According to rVV10, Pt₅Se₆Te₄ [P1̄] has a near-Fermi-level density of states (DOS, window half-width ≈ 0.4 eV) of 0.355 states/eV per atom. At the LDA level, In substituting for Si in CaIrAl4Si2 [P4/mmm] (1 in 8) shows a near-Fermi-level density of states (DOS, window half-width ≈ 0.4 eV) of 0.233 states/eV per atom.